Simulation summary

* SrCa5O6 (C2/m), -1% biaxial strain in the (001) plane: G0W0+BSE refractive index at 589 nm including excitonic effects 1.938
* tetragonal Ni2CdSi2 (#139): TM V/N 14.0 Å³/atom
* CuCd2GaTe4 (I-4): OFR2 formation energy -0.38 eV atom⁻¹
* cubic PtV3N (#221): r²SCAN Poisson's ratio (Hill) 0.310, longitudinal acoustic velocity (polycrystalline average) 6.508 km s⁻¹, S-wave velocity of the polycrystalline material 3.418 km s⁻¹, Debye temperature from elastic constants 497.1 K
* orthorhombic MoFeTi (#74): PET-OMat-S (machine-learned potential) frequency of the lowest Γ-point optical mode (negative values denote imaginary frequencies) 94.58 cm⁻¹
* orthorhombic PNO (#24), -3% equibiaxial strain in (010), other strain components zero: HSE theoretical bandgap energy 6.52 eV
* monoclinic In4N3As (#6), using the In4N3P cell parameters: v2-sregTM mean density of states in a window of roughly ±0.2 eV centred on E_F 0.084 states/eV per atom
* monoclinic ZrHfCa2Sb2P2 (#10): HSE formation energy -1.05 eV atom⁻¹